DFT results

Task: estimate the optB88-vdW//r2SCAN+rVV10 result for the reaction C3H9Si* + H2 → C3H10Si + H* at a full inhibitor layer of (dimethylamino)trimethylsilane (bound by SiMe3(NMe2) + H* → SiC3H9* + C2H7N; 2.8 per nm²) on amorphous SiO2 film surface with an areal OH density of 4.1/nm² (1.45 nm² periodic slab model) (remark: r2SCAN+rVV10 missed its lab check on layers' densities and losses; one patch of a glass that a learned potential made; the slab has a lower form).
Answer: reaction barrier from the adsorbed state 2.49 eV, ΔE‡ relative to the separated reactants 2.44 eV, ΔE_rxn (separated reactants → adsorbed products) 0.81 eV, ΔE_rxn (separated reactants → separated products) 1.40 eV and energy of desorption of the volatile product 0.58 eV

Task: estimate the r2SCAN+rVV10 result for the ligand transfer F* + HCl → Cl* + HF, which hands Cl to a top Si atom (originally bonded to 3 N and 1 F) on (0001) surface of β-Si3N4 covered with 6.0 F/nm² and 6.0 NH/nm² (in-plane supercell area: 1.50 nm2) (remark: this method missed its lab check on barriers).
Answer: energy barrier from the adsorbed state 2.13 eV, saddle-point energy relative to the separated reactants 1.86 eV, E_a,rev (from the adsorbed products) 1.49 eV and overall barrier including desorption (largest rise from any state to a later one) 2.13 eV